Calculated properties

- gallium arsenide (space group P63/mmc): PET-OMAD-S (machine-learned potential) energy relative to zinc blende 287.6 meV per atom
- SiGe (space group P-6m2): GFN1-xTB (tight binding) energy relative to zinc blende 6.90 meV per atom